Formula & Symmetry & System & Theory & Remark & Result & measured \\
\hline
GeSb2Se4 & R3m & neutral Sb-on-Ge antisite, 28-atom cell, from the pure elements & DFT-PBEsol & doubtful: it includes the strain energy of another functional's geometry & defect formation energy 0.15 eV & - \\
hexagonal La-Hg compound LaHg2 & P6/mmm & (11-20) slab, d_slab = 7.5 Å & r2SCAN+D4 & - & work function 3.79 eV & - \\
tetragonal ordered In0.5Ga0.5N & P-4m2 & - & DFT-PBE & - & volume 13.7 Å³/atom & - \\
rhombohedral KO3Br & R3m & (11-20) slab, d_slab = 17.8 Å & DFT-r2SCAN & - & ionization energy 6.64 eV & - \\
tetragonal ordered PbTe0.5S0.5 & P4/mmm & I_Te defect, 1 in every 8 substituted & DFT-PBEsol & - & substitution energy 0.00 eV & - \\
InAuPdSn & P3m1 & (11-20) surface, 8.4 Å film & DFT-PBEsol & - & mean distance to the nearest neighbour 2.689 Å; distance between the film's outermost nuclei 6.390 Å; shortest distance between two atoms 2.645 Å & - \\
chalcopyrite AgGaSe2 & I-42d & - & PBEsol+D3 & doubtful: it includes the strain energy of another functional's geometry & energy of formation -0.40 eV/atom & formation enthalpy -239.4 kJ/mol, or -0.6203 eV/atom (298 K, EMF) \\
Y2Si3N4O3 melilite & - & - & DFT-PBE & - & volume 12.0 Å³/atom & - \\